DFT results

amorphous In27.8Ga7.5Si3.9O60.8 | r2SCAN+rVV10 (remark: a learned potential made the glass; this method failed its lab check; its conductivities tend to be low) | κAF(600 K) 0.822 W/(m K)
melt-quenched amorphous SiO2-CaO (molar ratio 59.2:40.8) | r2SCAN+rVV10 (remark: a learned potential made the glass; this method failed its lab check; its conductivities tend to be low) | κAF(100 K) 0.463 W/(m K) | κAF(150 K) 0.619 W/(m K) | κAF(200 K) 0.719 W/(m K) | κAF(250 K) 0.787 W/(m K) | κAF(400 K) 0.901 W/(m K) | κAF(500 K) 0.942 W/(m K)
melt-quenched amorphous Zr0.74Hf0.2Si0.06Ox | r2SCAN+rVV10 (remark: a learned potential made the glass; this method failed its lab check; its conductivities tend to be low) | κAF(600 K) 1.10 W/(m K)
melt-quenched amorphous Se0.48As0.35In0.17 | r2SCAN+rVV10 (remark: a learned potential made the glass; this method failed its lab check; its conductivities tend to be low) | κAF(100 K) 0.151 W/(m K) | κAF(150 K) 0.161 W/(m K) | κAF(200 K) 0.165 W/(m K) | κAF(250 K) 0.167 W/(m K) | κAF(400 K) 0.169 W/(m K) | κAF(500 K) 0.170 W/(m K)